Q: What does r2SCAN on r2SCAN+rVV10 geometries give for C_N at the 180° (21-30) domain wall in wurtzite AlN (wall: IDB*, kink spacing: 2½ cells, step: motion of these kinks, biaxial strain normal to polar axis: -2%, defect charge: -1, wall area per defect: 81 Å²) (remark: not checked against measurements; uncorrected for its images' field, which can attract the wall)?
A: The energy barrier for the domain wall to step through the defect in the easier direction is 1.110 eV, the domain-wall step barrier through the defect, harder direction is 1.112 eV, the overall DW propagation barrier across the defect site (easier direction) is 1.376 eV and the overall energy barrier for the domain wall to pass the defect, harder direction is 1.391 eV.

Task: estimate the LDA on r2SCAN+rVV10 geometries result for Ti in place of Al at the 180° domain wall on (11-20) in wurtzite AlN (the armchair inversion boundary, charge +1, one defect per 107 Å² of wall, wall moving held flat) (remark: not checked against measurements; uncorrected for its images' field, which can attract the wall).
Answer: energy barrier for the domain wall to step through the defect in the easier direction 1.714 eV, domain-wall step barrier through the defect, harder direction 1.715 eV, overall DW propagation barrier across the defect site (easier direction) 2.044 eV and overall energy barrier for the domain wall to pass the defect, harder direction 2.045 eV